With DFT-r2SCAN, we obtain for a pair of Ta atoms, each substituting for Cu, in cubic Cu in Fm-3m (4.42 Å pair in a 108-site cell, parent sites 4.37 Å apart, 2 host atoms common to both first shells) a magnetic moment of Ta of 0.00 μB.

Calculations on Ta migration by the vacancy mechanism in IrAl in Pm-3m (on Ir's site, paired with a vacancy of Ir) with optB86b-vdW on r²SCAN geometries yield a magnetic moment of Ta (at the transition state) of 0 μB.